Computed values

Q: What does r2SCAN+rVV10 give for P63/mmc Mg(0001) on Cmcm ZrSi2(021), fit 4?
A: The work of interfacial separation is 1.74 J m-2, the shortest nearest-neighbour distance across the interface is 2.51 angstrom and the work function of Mg minus that of ZrSi2 is -1.03 eV.

Q: What does r2SCAN+rVV10 give for ordered CdTe0.5Se0.5 (space group P-4m2)?
A: The ρ is 5.71 g cm⁻³, the energy relative to competing phases is 15 meV/atom and the cohesive energy of the solid is 2.57 eV per atom.

Task: estimate the r2SCAN+rVV10 result for I4_1/amd YSi2(001) on top of P4/nmm TmOI(001).
Answer: shortest nearest-neighbour distance across the interface 3.91 angstrom and interfacial dipole shift 0.464 eV

Q: What does r2SCAN+rVV10 give for Ni(111)/SiO2(110) (rutile structure) (remark: this method failed a lab check: a work of adhesion's change between two substrates)?
A: The work of separation (WoS) is 1.12 J m-2, the adhesion work (no more than twice the surface energy of the metal) is 1.12 J m-2 and the wetting angle is 123 deg.
Experiment gives Ni on SiO2 a work of adhesion of 1.02 J/m² (liquid metal, sessile drop).

Task: estimate the r2SCAN+rVV10 result for Fm-3m ScS(100) on top of Pnma Sb2S3(100).
Answer: shortest nearest-neighbour distance across the interface 2.51 angstrom and interfacial dipole shift -1.36 eV

Task: estimate the r2SCAN+rVV10 result for P63/mmc Cr2AlC(0001) on I4/mcm Zr2Si(001), fit 2.
Answer: work of interfacial separation 4.44 J m-2, shortest nearest-neighbour distance across the interface 2.26 angstrom and work function of Cr2AlC minus that of Zr2Si -0.0227 eV

Task: estimate the DFT-r2SCAN result for a Ru3Ca/a-HfO2 gate stack (remark: a learned potential made the glass).
Answer: Φ_m,vac (separated metal slab) 2.69 eV and W_sep (unrelaxed) 2.44 J m-2

Q: What does r2SCAN+rVV10 give for Pm-3m Ti3AlN(100) on R-3m Bi2Se3(0001) (remark: this method failed a lab check: work of separation)?
A: The work of interfacial separation is 1.93 J m-2.

Task: estimate the r2SCAN+rVV10 result for P-43m Cu3TaSe4(110) on top of I4/m CsAgO(110).
Answer: work of interfacial separation 0.696 J m-2, shortest nearest-neighbour distance across the interface 1.89 angstrom and interfacial dipole shift 2.06 eV

Q: What does r2SCAN+rVV10 with HSE06 band edges give for Pm-3m YZn(100)/Pnma BaCO3(001), fit 2 (remark: this method failed a lab check: a barrier's change between two metals on one substrate)?
A: The electron Schottky barrier is 2.33 eV and the hole Schottky barrier is 3.94 eV.

Q: What does a dielectric-dependent hybrid + SOC give for the interface of β-Ga2O3 with β-AlGa0.5In0.5O3 (substrate: β-Al0.75Ga1.25O3(010)) (remark: this method failed a lab check: barrier for holes)?
A: The valence band step from β-AlGa0.5In0.5O3 to β-Ga2O3 is 0.0418 eV.

Task: estimate the r2SCAN+rVV10 with HSE06 band edges result for the R-3 CaPtF6(01-12)/P6_3mc GaN(11-20) interface.
Answer: valence band step from GaN to CaPtF6 -2.26 eV and conduction band step from GaN to CaPtF6 -0.812 eV